When tetragonal ZnTi₄Si₇ (#119) is calculated with DFT-r2SCAN, the Ti-3d N(EF) per eV per Ti atom is 0.83, the Zn-3d N(EF) per eV per Zn atom is 0.025 and the Si-3p N(EF) per eV per Si atom is 0.11. We ran DFT-r2SCAN on orthorhombic Au₄CaGe (#51) and found that its Ca-3d N(EF) per eV per Ca atom is 0.29, its Au-5d N(EF) per eV per Au atom is 0.097, its Ge-4s N(EF) per eV per Ge atom is 0.030 and its Ge-4p N(EF) per eV per Ge atom is 0.71. When monoclinic Al₅Co₂Ti₄ (#10) is calculated with DFT-r2SCAN, the Ti-3d N(EF) per eV per Ti atom is 0.56, the Co-3d N(EF) per eV per Co atom is 0.34 and the Al-3p N(EF) per eV per Al atom is 0.16. When hexagonal AgSrGe (#187) is calculated with DFT-r2SCAN, the Sr-4d N(EF) per eV per Sr atom is 0.28, the Ag-4d N(EF) per eV per Ag atom is 0.072, the Ge-4s N(EF) per eV per Ge atom is 0.012 and the Ge-4p N(EF) per eV per Ge atom is 0.66. We ran DFT-r2SCAN on orthorhombic Sn₃Ag₂Ba₃ (#63) and found that its Ba-5d N(EF) per eV per Ba atom is 0.56, its Ag-4d N(EF) per eV per Ag atom is 0.075, its Sn-5s N(EF) per eV per Sn atom is 0.014 and its Sn-5p N(EF) per eV per Sn atom is 1.04. When orthorhombic Co₅CaAs₃ (#63) is calculated with DFT-r2SCAN, the Ca-3d N(EF) per eV per Ca atom is 0.12, the Co-3d N(EF) per eV per Co atom is 0.51, the As-4s N(EF) per eV per As atom is 0.012 and the As-4p N(EF) per eV per As atom is 0.13. We ran DFT-r2SCAN on triclinic GaAu₄Sb (#2) and found that its Au-5d N(EF) per eV per Au atom is 0.097, its Ga-4s N(EF) per eV per Ga atom is 0.13, its Ga-4p N(EF) per eV per Ga atom is 0.34, its Sb-5s N(EF) per eV per Sb atom is 0.050 and its Sb-5p N(EF) per eV per Sb atom is 0.54. We ran DFT-r2SCAN on rhombohedral Y₈C₃Se₄S (#166) and found that its Y-4d N(EF) per eV per Y atom is 0.37, its C-2p N(EF) per eV per C atom is 0.074, its Se-4p N(EF) per eV per Se atom is 0.056 and its S-3p N(EF) per eV per S atom is 0.028. When orthorhombic Y₃As₂Se (#71) is calculated with DFT-r2SCAN, the Y-4d N(EF) per eV per Y atom is 0.42, the As-4s N(EF) per eV per As atom is 0.002, the As-4p N(EF) per eV per As atom is 0.072 and the Se-4p N(EF) per eV per Se atom is 0.055. When monoclinic Al₃Ga₂O₈ (#12) is calculated with DFT-r2SCAN, the Ga-4s N(EF) per eV per Ga atom is 0.001, the Ga-4p N(EF) per eV per Ga atom is 0.009, the Al-3p N(EF) per eV per Al atom is 0.003 and the O-2p N(EF) per eV per O atom is 0.39. When orthorhombic SnRu₄Hf₃ (#47) is calculated with DFT-r2SCAN, the Hf-5d N(EF) per eV per Hf atom is 0.059, the Ru-4d N(EF) per eV per Ru atom is 0.049, the Sn-5s N(EF) per eV per Sn atom is 0.005 and the Sn-5p N(EF) per eV per Sn atom is 0.032. When Ti4TaZn5 (P4/mmm) is calculated with DFT-r2SCAN, the Ti-3d N(EF) per eV per Ti atom is 0.83, the Ta-5d N(EF) per eV per Ta atom is 0.66 and the Zn-3d N(EF) per eV per Zn atom is 0.015. When tetragonal Al₂Zr₉Sc (#123) is calculated with DFT-r2SCAN, the Sc-3d N(EF) per eV per Sc atom is 0.90, the Zr-4d N(EF) per eV per Zr atom is 1.03 and the Al-3p N(EF) per eV per Al atom is 0.38. We ran DFT-r2SCAN on orthorhombic ZnNiSc (#63) and found that its Sc-3d N(EF) per eV per Sc atom is 0.79, its Ni-3d N(EF) per eV per Ni atom is 0.32 and its Zn-3d N(EF) per eV per Zn atom is 0.011. When monoclinic Au₂CoLa₄ (#12) is calculated with DFT-r2SCAN, the La-5d N(EF) per eV per La atom is 1.05, the La-4f N(EF) per eV per La atom is 0.10, the Co-3d N(EF) per eV per Co atom is 0.29 and the Au-5d N(EF) per eV per Au atom is 0.059. When rhombohedral Al₈CaSr₃ (#160) is calculated with DFT-r2SCAN, the Sr-4d N(EF) per eV per Sr atom is 0.44, the Ca-3d N(EF) per eV per Ca atom is 0.39 and the Al-3p N(EF) per eV per Al atom is 0.36.